DFT results

When the band of the antisymmetric Si-O stretch of O bonded to two Si (one mode per cell) at the reacting site before the step O-SiMe3* + MgCp2 → O-Mg(C5H5)* + Si(C5H5)Me3 (earlier: SiMe3(NMe2) binds at O-H and loses NMe2 as HNMe2) on hydroxylated α-cristobalite SiO2(101) (single silanols, 4.9 OH/nm²) (in-plane cell area of 1.6 nm²) is calculated with rev-vdW-DF2, the mean internuclear distance r of the bonds taking part in the stretch is 1.640 Å.